WNiGa [P-62m]
functional: AM05
remark: doubtful: it includes the strain energy of another functional's geometry
energy of formation: 0.07 eV/atom

Sc4As3Se [Cmmm, #65], constrained to the Sc4Sb3Se lattice
functional: MACE-MPA-0 (machine-learned potential)
lowest optical phonon at the zone centre (negative if imaginary): 80.62 cm⁻¹

Sr4CoCuAg2N2 [I4/mmm, #139]
functional: BEEF-vdW
volume: 22.5 Å³/atom

ScTi2B6 [P6/mmm]
functional: LAK
calculated band gap: 0.00 eV

TiPdGe [P-62m, #189], +0.5% uniaxial strain parallel to [11-20]
functional: PBEsol
remark: without LO-TO splitting
top optical phonon: 266 cm-1

Na3TeF [Pm-3m], at 6 GPa
functional: QSGW
calculated band gap: 5.68 eV

ordered Rb2S0.5Se0.5 [P4/mmm, #123], -0.5% (001) biaxial strain
functional: r2SCAN
strain normal to the (001) plane: 0.386 %

MoRu5Al4 [P4/mmm, #123]
functional: PET-MAD-S 1.6 (machine-learned potential)
bulk modulus: 203 GPa

ordered MnCdS0.5Se1.5 [R3m, #160]
functional: SevenNet-l3i5 (machine-learned potential)
remark: not the ground state; without LO-TO splitting
top optical phonon: 226 cm-1

Ni3PdO4 [Fmmm, #69]
functional: r2SCAN
bulk modulus: 205 GPa

ordered In0.5Ga0.5As0.25Sb0.75 [Pmm2, #25], +2% (100) biaxial strain
functional: HSE06
calculated band gap: 0.00 eV

ordered In0.75Al0.25N [R-3m, #166]
functional: PBEsol
volume: 11.4 Å³/atom